Simulation summary

[HSE06 on r²SCAN+rVV10 geometries] nitrogen- and chlorine-codoped monoclinic ZrO₂, space group P21/c, with N on 3.12% and Cl on 3.12% of anion sites, stress-free, Zr32O60N2Cl2 cell (remark: not checked against measurements): calculated band gap (counting any defect levels) = 4.90 eV
[HSE06 on r²SCAN+rVV10 geometries] tetragonal phase of ZrO₂ (space group P42/nmc) with N and Cl substituted on 1.56% and 1.56% of the anion sites, respectively, stress-free, Zr32O62NCl cell (remark: not checked against measurements): calculated band gap (counting any defect levels) = 5.33 eV
[optB86b-vdW] monolayer of PtS₂ atop a polar Ga₂Te₃ monolayer isostructural with α-In₂Se₃, 2×2 on √3×√3 cells, rotated by 30°, the polar layer strained to fit, the polar layer's dipole away from PtS2, which lies on its sixfold side (remark: not checked against measurements; rough, as the gap is nearly or fully closed): calculated band gap = 0.11 eV
[HSE06 on r²SCAN+rVV10 geometries] Ruddlesden-Popper Sr₅Ti₄O₁₃ with 2 Ti replaced by Sn per 2 formula units, lowest arrangement found, stress-free, space group Aea2 (remark: not checked against measurements; its symmetry isn't settled): calculated band gap = 3.41 eV
[HSE06 on r²SCAN+rVV10 geometries] Ga and Lu co-doped wurtzite AlN (4.17% and 4.17% of cation sites, respectively), stress-free, one quasi-random Al44Ga2Lu2N48 cell, uniform polarization reversal through the layered hexagonal structure: calculated band gap (at the transition state) = 4.29 eV
[HSE06 on r²SCAN+rVV10 geometries] antipolar Pbca phase of HfO₂ with Pr substituted on 12.5% of the cation sites and 3.12% of the O sites vacant for charge compensation, stress-free, one quasi-random Hf28Pr4O62 cell (remark: not checked against measurements; 4f levels left out): calculated band gap (counting any defect levels) = 5.61 eV
[HSE06 on r²SCAN+rVV10 geometries] cation-deficient wurtzite Zn₀.₆₇Mg₀.₃₃O with 6.25% of cation sites vacant to compensate In on 12.5% of cation sites, stress-free, one quasi-random Zn23Mg16In6O48 cell (remark: this method missed its lab check): calculated band gap (counting any defect levels) = 2.80 eV
[HSE06 on r²SCAN+rVV10 geometries] wurtzite ZnO with Ce on 2.08% of the cation sites and compensating vacancies on 2.08% of the cation sites, stress-free, one quasi-random Zn46CeO48 cell (remark: this method missed its lab check): calculated band gap (counting any defect levels) = 2.56 eV